First-principles data

Si(100)-(2×1), with one OH and one H on each dimer, and every OH on the same side of the row, Si atom (in C3H9Si; bonded to 3 C, and to O of the surface) of the adsorbed product of the step O-H* + SiMe3(NMe2) → O-SiMe3* + HNMe2, coverage 0.85 per nm² by r²SCAN ΔSCF on r²SCAN+rVV10 geometries (remark: its lab check passed, but had no case like this; the product may have lower forms) → core-level Si 2p3/2 binding energy (from the vacuum level of the adsorbate-free surface, calibrated to one measured line) 105.36 eV, core-level Si 2p3/2 binding-energy shift (relative to the substrate's own line) 1.79 eV, initial-state part of the Si 2p3/2 shift (relative to the substrate's own line) -0.11 eV, final-state (screening) part of the Si 2p3/2 shift (relative to the substrate's own line) 1.90 eV
α-cristobalite SiO$_{2}$(101) surface with 2.4 OSi(CH3)3 and 2.4 OH groups per nm², surface Si atom (bonded to O and 2 C, and to O of the adsorbate; 1.3 Å below the adsorbate-free surface's top heavy atom) beside reacted hexafluoroacetylacetone (enol) (turned into C6H5F6O2 (with CH3 from the slab, on Si)), coverage 0.61 × 10¹⁴ cm⁻² by HSE06 ΔSCF on r²SCAN+rVV10 geometries (remark: its lab check passed, but had no case like this; one of several forms of this termination; other products may be lower) → core-level Si 2p3/2 binding energy (from the vacuum level of the adsorbate-free surface, calibrated to one measured line) 106.64 eV, core-level Si 2p3/2 binding-energy shift (relative to the substrate's own line) -1.23 eV